Computed values

Formula & Space group & Case & Method & Remark & N(E) within ~0.4 eV of E$_F$ [states/eV per atom] \\
\hline
Ca4AlBi & P4mm & Y substituting for Ca (5-fold site), 1 in 16 & DFT-PBE & doubtful & 0.780 \\